The (100) surface of Rh3In [I4/mmm] (3.9 Å film) was studied in rev-vdW-DF2, where its electronic DOS in a window of about ±0.2 eV centered on the Fermi energy equals 1.480 states/eV per atom. A (100) film of ScPd7Ge2 (about 8 Å thick (on the ordered crystal's own axes)) was studied in BEEF-vdW, where its electronic DOS in a window of about ±0.2 eV centered on the Fermi energy equals 0.399 states/eV per atom. A thin film exposing the (010) face of Pt₂TaSi₃ (about 9 Å thick (on the ordered crystal's own axes)) was studied in WC, where its electronic DOS in a window of about ±0.2 eV centered on the Fermi energy equals 0.420 states/eV per atom. the AlPt₅ (100) surface [C2/m] (11.5 Å film) was studied in r2SCAN+SOC, where its electronic DOS in a window of about ±0.2 eV centered on the Fermi energy equals 0.761 states/eV per atom. Al₂ZnBa [R3̄m] was studied in TM, where its electronic DOS in a window of about ±0.2 eV centered on the Fermi energy equals 0.618 states/eV per atom and its mean Fermi speed equals 4.719 10⁵ m/s. Within DFT (r2SCAN), the Zr₃Hf₂N₄ (101̄0) surface [P3̄m1] (8.3 Å film) is found to have an electronic DOS in a window of about ±0.2 eV centered on the Fermi energy of 0.517 states/eV per atom. Within WC, a thin film exposing the (112̄0) face of AlW₂ (about 13 Å thick ({110} on the underlying cubic axes)) is found to have an electronic DOS in a window of about ±0.2 eV centered on the Fermi energy of 0.649 states/eV per atom. the Sc₃Se₂S (100) surface [Immm] (5.6 Å film) was studied in r2SCAN+SOC, where its electronic DOS in a window of about ±0.2 eV centered on the Fermi energy equals 0.563 states/eV per atom. Within DFT-PBEsol, the (101) surface of Zr2Ni2Au [P4/mbm] (10.4 Å film) is found to have an electronic DOS in a window of about ±0.2 eV centered on the Fermi energy of 0.782 states/eV per atom. SrCaAu2Sn2 [P-3m1] was studied in DFT-PBEsol, where its electronic DOS in a window of about ±0.2 eV centered on the Fermi energy equals 0.314 states/eV per atom, its G_VRH equals 34.57 GPa, its modulus of elasticity (Hill average) equals 86.35 GPa, its C11 equals 142.4 GPa, its C12 equals 53.86 GPa and its C13 equals 24.30 GPa. the Au₃Pt (110) surface [Pmmm] (7.0 Å film) was studied in r2SCAN+SOC (remark: doubtful), where its electronic DOS in a window of about ±0.2 eV centered on the Fermi energy equals 0.402 states/eV per atom. Within rev-vdW-DF2, Ni₅AsTe₂ [I4/mmm] is found to have an electronic DOS in a window of about ±0.2 eV centered on the Fermi energy of 0.720 states/eV per atom. The (100) surface of YRhAu2 [I4/mmm] (6.0 Å film) was studied in hybrid DFT (HSE06), where its electronic DOS in a window of about ±0.2 eV centered on the Fermi energy equals 0.518 states/eV per atom. A thin film exposing the (100) face of Sc₂Te (about 8 Å thick, with Al for the outermost Sc) was studied in DFT-PBEsol, where its electronic DOS in a window of about ±0.2 eV centered on the Fermi energy equals 1.145 states/eV per atom. Within DFT (r2SCAN), the GaInAg₂Y₄ (112̄0) surface [R3̄m] (12.8 Å film) is found to have an electronic DOS in a window of about ±0.2 eV centered on the Fermi energy of 0.651 states/eV per atom. the NiB (110) surface [I4₁/amd] (6.2 Å film) was studied in DFT (r2SCAN), where its electronic DOS in a window of about ±0.2 eV centered on the Fermi energy equals 0.431 states/eV per atom.